Q: What does r2SCAN give for migration of the gold interstitial in Ti3SiC2 [#194]?
A: The QB(Au, TS) from Bader charge analysis is -1.77 e, the μ(Au) at the transition state is 0 μB, the relaxation volume at the saddle point is 17.0 Å3, the minimum Au-Si distance at the transition state is 2.36 Å and the minimum Au-Ti distance at the transition state is 2.66 Å.

Q: What does TASK give for a Ga dangling bond (backed by three N) with added Cl near the interface of SiO2 on the polar faces of GaN (0.6 Å into the GaN from interface 1, the Ga face, (0001), of GaN against SiO2) (remark: one site in one model; shallow levels aren't counted; a lower structure may be missing; the passivant doesn't stay bonded at the defect; the defect moves or rebonds away from this site)?
A: The thermodynamically stable charge state for EF at the GaN valence band maximum is 0.00 e and the q(EF = E_CBM), GaN is -1 e.

Task: estimate the LDA on r2SCAN+rVV10 geometries result for a free-standing (010) film of 6 cation layers cut from antipolar orthorhombic (Pbca) Hf0.5Zr0.5O2 (indexed on a 10.0 × 5.2 × 5.1 Å cell, Hf and Zr in alternate planes, with 2 × (O replaced by NH) on each face per 51 Å² cell) (remark: not checked against measurements; sensitive to the arrangement of H).
Answer: absolute difference in E_vac between the top and bottom surfaces 0.14 eV

Q: What does r2SCAN give for In-doped Σ7 (321)[-111] symmetric tilt grain boundary in fcc Cu (solute coverage of one atom per 0.96 nm²) (remark: only its sign was checked against measurements)?
A: The Rice-Wang change in work of separation per solute atom, solute left in its as-cleaved position (negative if embrittling) is -0.43 eV and the change in work of separation per unit area (solute left in its as-cleaved position) is -0.07 J/m².

Task: estimate the r2SCAN+rVV10 result for a Ti atom (in Cl2Ti; bonded to 2 Cl, and to 4 O of the surface) of the adsorbed product of the step TiCl3* → TiCl2* + Cl* (earlier: TiCl4 dissociates at its bond to Cl) on pristine (10-10)-oriented slab of wurtzite-phase ZnO (areal coverage of 0.75 per square nanometer) (remark: the product may have lower forms).
Answer: min. Ti-Cl bond distance 2.48 Å, length of the longest titanium–chlorine bond 2.87 Å, minimum adsorbate–substrate bond length d(Ti–O) 1.81 Å, d_max(Ti–O_surf) 2.10 Å and height h above the top non-H atom of the adsorbate-free slab 0.0 Å

Q: What does r2SCAN give for NbC [#225] (stretched along [111], otherwise unconstrained) (remark: past the first instability in r2SCAN)?
A: The transverse strain ε⊥ orthogonal to [1-10] and the load under an applied tensile strain of 27.5% is -5.2 %, the transverse strain ε⊥ orthogonal to [1-10] and the load under an applied tensile strain of 30% is -5.8 %, the transverse strain ε⊥ orthogonal to [1-10] and the load under an applied tensile strain of 32.5% is -6.4 %, the transverse strain ε⊥ orthogonal to [1-10] and the load under an applied tensile strain of 35% is -7.0 %, the transverse strain ε⊥ orthogonal to [1-10] and the load under an applied tensile strain of 37.5% is -7.7 % and the transverse strain ε⊥ orthogonal to [1-10] and the load under an applied tensile strain of 40% is -8.6 %.

Q: What does PBE0-D3(BJ)//ωB97X-D3(BJ) give for the gas-phase ligand exchange ReF6 + BH3 → ReHF5 + BH2F (remark: not checked against measurements; strong spin-orbit coupling is left out)?
A: The relative enthalpy of the transition state at 298 K, doublet path, step 1/2, versus separated reactants is 25.3 kJ mol⁻¹.

Task: estimate the r2SCAN result for a Zn atom (bonded to 4 O at 1.97 to 2.01 Å) in a-InZnO (In:Zn = 2:1) (defect-free, melt-quenched sample 6) (remark: such values missed their lab check; a learned potential made the glass).
Answer: ⁶⁷Zn quadrupole coupling constant (C_Q) -15.8 MHz and EFG asymmetry parameter η 0.26

Q: What does HSE06 ΔSCF on r2SCAN+rVV10 geometries give for a C atom (bonded to 3 H and N; C-N 1.50 Å) of intact adsorbed Hf(NEtMe)4 on dehydrated a-SiO2 surface carrying free OH groups (1.4 per nm²) alongside strained, exposed Si atoms (areal coverage of 0.69 per square nanometer) (remark: not checked against measurements; one small patch, and a learned potential made the glass; the surface is metastable, as it has a lower form; at best metastable, as a reacted form is lower)?
A: The C 1s CLS referenced to C bonded to 3 H and N in free Hf(NMeEt)4, average of 4 like atoms is 0.86 eV.

Task: estimate the r2SCAN with a full core hole result for an O atom (neighbours In at 2.06 Å (which has 6 O), In at 2.08 Å (5 O), In at 2.14 Å (6 O); 3.62 Å from the defect) at an O vacancy (charge 0; the missing O was bonded to 4 Zn; nearest metals Zn at 1.5 Å, Zn at 1.6 Å, Zn at 1.7 Å, Zn at 2.9 Å and Zn at 3.2 Å) in non-crystalline In–Ga–Zn oxide with [In]:[Ga]:[Zn] = 5:1:6 (remark: such values missed their lab check; a learned potential made the glass).
Answer: shift in the O K-edge absorption threshold with respect to the same atom without the defect -0.41 eV and E_centroid(with defect) − E_centroid(without defect) for the same atom's O K-edge absorption 0.13 eV

Q: What does PBEsol (partly with r2SCAN force constants) + T-matrix and Boltzmann transport give for the point defect B_N in hexagonal GaN (charge state -1, 1 unpaired electron, free-carrier scattering neglected, defect concentration 1×10²⁰ cm⁻³, directionally averaged) (remark: the same calculation in r2SCAN missed its lab check on dopants that give free carriers; the defect's scattering is probably a little low; leaves out scattering by the defect's spin or reorientation; the change in the bonds probably reaches beyond the atoms calculated; from a small supercell, whose images affect the defect strongly)?
A: The lattice thermal conductivity (LTC) at T = 200 K is 130 W/(m·K), the lattice thermal conductivity (LTC) at T = 400 K is 79.8 W/(m·K) and the lattice thermal conductivity (LTC) at T = 600 K is 59.1 W/(m·K).

Task: estimate the HSE06 on r2SCAN geometries result for AlN in the P63mc structure containing 6.7×10²⁰ oxygen impurities per cubic centimeter on 1.39% of the nitrogen lattice positions (neutral dopants arranged periodically, fixed undoped r2SCAN cell, without spin-orbit interaction) (remark: this method missed its lab check; its carriers are neither clearly free nor bound).
Answer: calculated doping-induced band gap change between the host-like band edges -0.215 eV

Task: estimate the RPBE ΔSCF on r2SCAN+rVV10 geometries result for a C atom (bonded to 3 C and O) of intact adsorbed tBuOH on clean Si-Co-Si trilayer-terminated CoSi2(111) (areal coverage of 0.91 per square nanometer) (remark: its lab check passed, but had no case like this).
Answer: BE(C 1s) relative to the Fermi edge with single-line experimental calibration 286.90 eV

Q: What does LC-ωPBE-D3(BJ)/SMD//B3LYP-D4 give for the aqueous cleavage of the Ge-O bond of Ge(GeH3)3-OGeH3 (a cluster model of germanium's native oxide) by F⁻ (associative pathway, 3 additional explicit waters, etchant concentration 1 mol/L) (remark: this method missed its lab check; rough, as its top isn't a saddle)?
A: The maximum Gibbs energy rise from the reactants or any minimum to a later transition state at 25 °C is 90.0 kJ mol⁻¹ and the log₁₀(k_TST/s⁻¹) per bond (25 °C, [etchant] = 1 M) is -3.0.

Q: What does HSE06 give for the point defect Co_C in cubic diamond (C) (charge 0, spin 1/2, about C2v symmetry, nucleus: Co with 4 C at 1.73 to 1.75 Å, part of the defect and with the most spin) (remark: transition-metal guests' couplings missed their lab check; the orbital term is left out, and may be large)?
A: The smallest-magnitude principal value of the ⁵⁹Co hyperfine tensor is -20.0 MHz, the cobalt-59 hyperfine coupling tensor eigenvalue with the second-largest absolute value is 230 MHz, the largest-magnitude principal value of the ⁵⁹Co hyperfine tensor is -303 MHz and the core spin-polarization correction to the ⁵⁹Co isotropic hyperfine parameter a_iso is -101 MHz.

Task: estimate the HSE06 on r2SCAN geometries result for a Zn atom (bonded to 3 O; to 4 O without the defect; 3.11 Å from the defect) at an O vacancy holding one H (charge +1; as H on metal; the missing O was bonded to 4 Zn; nearest metals Zn at 1.9 Å, Zn at 2.0 Å, Zn at 2.1 Å, Zn at 2.1 Å and Zn at 3.5 Å) in a-InZnO (In:Zn = 1:5) (remark: such values missed their lab check; a learned potential made the glass).
Answer: ⁶⁷Zn quadrupole coupling constant (C_Q) 57.6 MHz

Task: estimate the HSE06//r2SCAN+rVV10 result for initially bare 4H-SiC(11-20), after adsorbing 7.5 I per nm² (1.07 nm² cell) (remark: r2SCAN+rVV10 missed its lab check on level shifts).
Answer: VBM of the upper half of the slab vs. vacuum -5.48 eV and E_LUMO − E_vac for the upper half of the slab -3.29 eV

Q: What does PBE0-D3(BJ)/SMD//B3LYP-D4 give for aqueous HO2⁻ etching of the Ti-N bond in Ti(OH)3-NHTi(OH)3, the O-O bond of the etchant unbroken (cluster model of oxidised TiN_x surfaces) (1 M etchant, 3 more waters treated explicitly, bond from the metal to the incoming group forms first) (remark: this method missed its lab check; the metal has fewer neighbors than in many solids, so may react far more easily than its film; the metal may hold too few waters; ωB97M-V's barriers on metals are below measured ones; forms with a further bridge, which can be much lower, were left out)?
A: The maximum Gibbs energy rise from the reactants or any minimum to a later transition state at 25 °C is 23.6 kJ mol⁻¹ and the log₁₀(k_TST/s⁻¹) per bond (25 °C, [etchant] = 1 M) is 8.7.

Q: What does HSE06 ΔSCF on r2SCAN+rVV10 geometries give for a C atom (bonded to H and 2 C) of intact adsorbed hexafluoroacetylacetone (enol) on amorphous Si2N2O with 1.7 NH2, 3.4 OH and 3.4 NH per nm² (coverage 0.85 per nm²) (remark: its lab check passed, but had no case like this; one small patch, and a learned potential made the glass; the surface is metastable, as it has a lower form; at best metastable, as a reacted form is lower)?
A: The C 1s core-level binding energy (CLBE, from the surface's pre-adsorption vacuum level, aligned to one measured peak) is 289.75 eV.

Task: estimate the r2SCAN result for an O atom (bonded to 1 In and 3 Zn; 2.47 Å from the defect) at interstitial H (charge +1; as a hydroxyl; nearest metals Zn at 2.4 Å, Zn at 2.4 Å, Zn at 2.5 Å, Zn at 2.7 Å and In at 2.7 Å) in non-crystalline In–Ga–Zn oxide with [In]:[Ga]:[Zn] = 1:1:4 (remark: not checked against measurements; a learned potential made the glass; without the cell's charged background, about 0.2 eV higher per unit of positive charge; with the core hole its sign may differ).
Answer: initial-state O 1s core-level shift (CLS) from the mean O binding energy in the defect-free film -0.18 eV and O 1s binding energy shift in the initial-state approximation, relative to the same atom without the defect 0.01 eV

Task: estimate the ωB97X-D3(BJ) result for gaseous Y(NMe2)2(OH) (name: bis(dimethylamido)(hydroxo)yttrium).
Answer: center-to-ligand Y-N separation 2.155 Å, interatomic distance d(Y-O) 2.043 Å, bond angle ∠(N–Y–N) 121 degrees, min ∠N-Y-O 119 degrees and θ_max(N–Y–O) 120 degrees

Task: estimate the r2SCAN result for a Ga atom (neighbours O at 1.85, 1.86, 1.88 and 1.88 Å; nearest metal Ga at 3.13 Å; 4.32 Å from the defect) at an O vacancy holding one H (charge 0; as H on metal; the missing O was bonded to 2 Ga and 2 Zn; nearest metals Zn at 1.9 Å, Ga at 2.0 Å, Zn at 2.4 Å, Ga at 2.4 Å and Zn at 3.4 Å) in a-GaZnO (Ga:Zn = 2:1) (remark: a learned potential made the glass; it may ionize in a larger cell; this form is never the stable one in HSE06).
Answer: integrated s spin density within the atom's PAW sphere 0.008 electrons, α minus β p-electron population in the atom's PAW sphere 0.003 electrons and d-orbital spin population in the atom's PAW sphere 0.001 electrons

Q: What does r2SCAN+rVV10 give for a Si atom (in SiH3; bonded to 3 H, and to O of the surface) of the adsorbed product of the step SiH3(NiPr2) → SiH3* + NiPr2* on pristine (110) facet of rutile-type TiO2 (areal coverage of 0.87 per square nanometer) (remark: the product may have lower forms)?
A: The min. Si-H bond distance is 1.48 Å, the length of the longest silicon–hydrogen bond is 1.51 Å, the interatomic distance of the Si-O bond (adsorbate to substrate) is 1.64 Å and the height h above the top non-H atom of the adsorbate-free slab is 1.3 Å.

Q: What does r2SCAN on HSE06 geometries give for Ge_Al-Ti_Al in wurtzite AlN (charge -1, spin 1/2, about Cs symmetry, nucleus: N with 3 Al at 1.80 to 2.00 Å and 1 Ti at 1.88 Å, 1.88 Å from the atom with the most spin) (remark: in a test radical the isotropic part was over 25% off the all-electron value)?
A: The isotropic hyperfine parameter A_iso of ¹⁴N is -4.36 MHz and the ¹⁴N anisotropic hyperfine constant b (A∥ = a + 2b) is -0.53 MHz.

Q: What does r2SCAN+rVV10//rev-vdW-DF2 give for CH3F* on Al/Cu-terminated θ-CuAl2(101) (remark: the same calculation in rev-vdW-DF2 missed its lab check on binding energies)?
A: The Gibbs adsorption energy within the harmonic approximation at 200 °C and 10 Pa is 0.74 eV, the Gibbs adsorption energy within the harmonic approximation at 300 °C and 10 Pa is 0.93 eV and the Gibbs adsorption energy within the harmonic approximation at 400 °C and 10 Pa is 1.11 eV.

Q: What does HSE06 give for Lu_Hf-Zr_Hf in monoclinic HfO2 (charge 0, spin 1/2, about C1 symmetry, nucleus: O with 2 Hf at 2.11 to 2.21 Å and 1 Lu at 2.25 Å, with the most spin)?
A: The isotropic hyperfine interaction with the oxygen-17 nucleus is -43.7 MHz, the anisotropic ¹⁷O hyperfine coupling constant b (A∥ = a + 2b) is -120 MHz, the electric quadrupole interaction constant eQV_zz/h of O-17 is -14.3 MHz, the EFG asymmetry parameter η is 0.09, the spin-up minus spin-down electron count in the atom's Voronoi cell is 0.803 electrons and the PAW-sphere s spin population of the atom is 0.011 electrons.

Q: What does HSE06 give for Be_Ga-Ti_Ga in monoclinic Ga2O3 (ground-state configuration in each charge state) (remark: not checked against measurements)?
A: The lowest eigenvalue of the elastic dipole tensor in charge state 0 (positive for lattice expansion) is -9.7 eV, the intermediate principal elastic dipole component, charge 0 (sign convention: positive = expansive) is -7.2 eV and the highest principal component of the elastic dipole tensor, P_max (charge state 0, positive for expansion of the host) is -5.9 eV.

Task: estimate the rev-vdW-DF2//r2SCAN+rVV10 result for the reaction Al(HCOO)* + 2 F* → Al vacancy + AlF2(HCOO)(g) at a top Al atom (originally bonded to 5 F) on α-AlF3(11-20) surface (1.39 nm² supercell) (remark: not checked against measurements).
Answer: E_des of the etch product 4.03 eV

Q: What does RPBE//rev-vdW-DF2 give for the reaction Hf(cyclo[C(CH2)CHCHCHCH])(MeCp)* → Hf(MeCp)* + cyclo[C(CH2)CHCHCHCH]* on Hf/N-terminated HfN(100) (remark: an adsorbate's ring lies on the surface, and has nearly left its metal; the barrier may be far too high, as the path may not begin at the reactant's lowest pose; DFT didn't follow the whole path)?
A: The activation energy from the adsorbed reactant is 1.23 eV.

Task: estimate the r2SCAN result for Ce-substituted In2O3 (Ia-3, 3.12% of In atoms replaced, dopant density 9.5×10²⁰ cm⁻³) (ordered neutral dopants, site CN = 6 (O neighbors), undoped-host lattice (r2SCAN), site sym. 2, w/o SOC) (remark: not checked against measurements; another form is close in energy, and other methods may prefer it; dopant states pin the Fermi level, so the carrier count is an estimate).
Answer: VBM shift upon doping, with host-core alignment -0.042 eV, Bloch character retained by the valence band edge 96 %, VBM weight on Ce 0.3 %, spin splitting at the top of the valence band (E_minority − E_majority) 0.000 eV, conduction-band shift ΔEc relative to the undoped crystal, aligned at the host cores 0.098 eV and unfolded weight at the conduction band edge Ec 94 %

Task: estimate the rev-vdW-DF2 result for the reaction 3/2 HfSi(s) + SiH3Cl(g) → 5/4 HfSi2(s) + 1/4 HfCl4(g) + 3/2 H2(g) (remark: this method missed its lab check, putting depositions too far uphill).
Answer: electronic energy of reaction -0.55 eV, reaction Gibbs energy at 200 °C with all gaseous species at partial pressures of 1 bar -0.94 eV, reaction Gibbs energy at 300 °C with all gaseous species at partial pressures of 1 bar -1.00 eV and reaction Gibbs energy at 400 °C with all gaseous species at partial pressures of 1 bar -1.08 eV

Task: estimate the HSE06 result for Mg_Zn-W_In in InGaZnO4 [#10] (Ga and Zn ordered in rows, charge +1, spin 1, on the In site with 6 O at a mean 2.19 Å, about C1 symmetry, nucleus: In with 6 O at 2.14 to 2.24 Å, 3.34 Å from the atom with the most spin, mean of 2 alike) (remark: sensitive to the k-mesh; the isotropic part lacks core polarization).
Answer: smallest-magnitude principal value of the ¹¹⁵In hyperfine tensor 232 MHz, principal ¹¹⁵In hyperfine coupling constant of intermediate magnitude 233 MHz and ¹¹⁵In HFC tensor principal value of greatest magnitude 241 MHz